1. tetragonal (P42/nmc) Hf0.5Zr0.5O2 with Dy on 18.8% of the cation sites and compensating vacancies on 4.69% of the O sites, stress-free, one quasi-random Hf13Zr13Dy6O61 cell: DFT-HSE06 (remark: not checked against measurements; the tetragonal cell is distorted, and is tetragonal only on average; nearer to cubic than to tetragonal) ⟨ε_∞⟩ 4.42
2. lanthanum-doped tetragonal Hf0.5Zr0.5O2 (space group P42/nmc) with La on 12.5% of its cation sites and compensating vacancies on 3.12% of its O sites, epitaxially strained to the (001) plane of the polar phase at -2% biaxial strain, in its own lowest-energy orientation, single Hf14Zr14La4O62 SQS: DFT-PBEsol (remark: not checked against measurements; the tetragonal cell is distorted, and is tetragonal only on average) ⟨ε_∞⟩ 5.28
3. Ga- and Nb-codoped o-HfO2 (Pca2₁), Ga at 12.5% and Nb at 12.5% of the cation sublattice, unstressed, disorder represented by a single Hf24Ga4Nb4O64 quasirandom cell: DFT-r2SCAN (remark: not checked against measurements) ⟨ε_∞⟩ 4.84
4. tetragonal (P42/nmc) ZrO2 with Mg on 6.25% of the cation sites and compensating vacancies on 3.12% of the O sites, clamped to the polar phase's (001) plane at -2% biaxial strain, in its own lowest orientation, one quasi-random Zr30Mg2O62 cell: DFT-PBEsol (remark: not checked against measurements) ⟨ε_∞⟩ 5.40
5. P21/c monoclinic phase of HfO2 with Y dopants on 12.5% of cation sites and Nb co-dopants on 12.5%, unstressed, disorder represented by a single Hf24Y4Nb4O64 quasirandom cell: DFT (LDA) (remark: not checked against measurements) ⟨ε_∞⟩ 5.17
6. tetragonal HfO2 in P42/nmc with Zr on 50% of cation sites, dopants filling adjacent cation planes in sequence, normal to b of the polar phase, Hf16Zr16O64 periodic cell, no epitaxial constraint, relaxed lattice: DFT (LDA) (remark: not checked against measurements) ⟨ε_∞⟩ 5.41
7. calcium-doped tetragonal ZrO2 (space group P42/nmc) with Ca on 3.12% of its cation sites and compensating vacancies on 1.56% of its O sites, epitaxially strained to the (001) plane of the polar phase at -1% biaxial strain, in its own lowest-energy orientation, single Zr31CaO63 SQS: DFT-PBEsol (remark: not checked against measurements) ⟨ε_∞⟩ 5.50
8. t-phase Hf0.5Zr0.5O2 (space group P42/nmc) with 9.38 cation% Ti, unstressed, disorder represented by a single Zr15Hf14Ti3O64 quasirandom cell: r2SCAN+rVV10 (remark: not checked against measurements; the tetragonal cell is distorted, and is tetragonal only on average) ⟨ε_∞⟩ 5.01
9. aluminum–germanium co-doped tetragonal Hf0.5Zr0.5O2 (P42/nmc), on 6.25% and 3.12% of cation sites respectively, with 1.56% of O sites vacant as compensation, unstressed, disorder represented by a single Zr15Hf14Al2GeO63 quasirandom cell: DFT-PBEsol (remark: not checked against measurements; the tetragonal cell is distorted, and is tetragonal only on average) ⟨ε_∞⟩ 5.17
10. gadolinium-doped tetragonal HfO2 (space group P42/nmc) with Gd on 12.5% of its cation sites and compensating vacancies on 3.12% of its O sites, epitaxially strained to the (111) plane of the polar phase at -2% biaxial strain, in its own lowest-energy orientation, single Hf28Gd4O62 SQS: r2SCAN+rVV10 (remark: not checked against measurements; the tetragonal cell is distorted, and is tetragonal only on average) ⟨ε_∞⟩ 4.67
11. monoclinic (P21/c) HfO2 with Al on 6.25% of the cation sites and Nb on 6.25% of the cation sites, stress-free, one quasi-random Hf28Al2Nb2O64 cell: DFT-PBEsol (remark: not checked against measurements) ⟨ε_∞⟩ 5.02
12. gallium-doped tetragonal ZrO2 (space group P42/nmc) with Ga on 12.5% of its cation sites and compensating vacancies on 3.12% of its O sites, epitaxially strained to the (111) plane of the polar phase at +2% biaxial strain, in its own lowest-energy orientation, single Zr28Ga4O62 SQS: DFT-PBEsol (remark: not checked against measurements; the tetragonal cell is distorted, and is tetragonal only on average) ⟨ε_∞⟩ 5.32
13. tetragonal P42/nmc phase of Hf0.25Zr0.75O2 with 4.69% of the O sublattice left vacant without charge compensation, unstressed, disorder represented by a single Zr24Hf8O61 quasirandom cell: DFT-r2SCAN (remark: not checked against measurements) ⟨ε_∞⟩ 5.74
14. polar orthorhombic (Pca21) ZrO2 with Al on 6.25% of the cation sites and compensating vacancies on 1.56% of the O sites, with the dopants filling adjacent cation planes in turn, normal to the polar phase's b axis, Zr30Al2O63 periodic cell, no epitaxial constraint, relaxed lattice: DFT-HSE06 (remark: not checked against measurements) ⟨ε_∞⟩ 4.55
15. silicon-doped ZrO2, monoclinic P21/c polymorph, 3.12% cation-site doping, unstressed, disorder represented by a single Zr31SiO64 quasirandom cell: DFT-r2SCAN (remark: not checked against measurements) ⟨ε_∞⟩ 4.80
16. polar orthorhombic (Pca21) Hf0.5Zr0.5O2 with Sc on 6.25% of the cation sites and compensating vacancies on 1.56% of the O sites, unstressed, disorder represented by a single Hf15Zr15Sc2O63 quasirandom cell: DFT-HSE06 (remark: not checked against measurements) ⟨ε_∞⟩ 4.50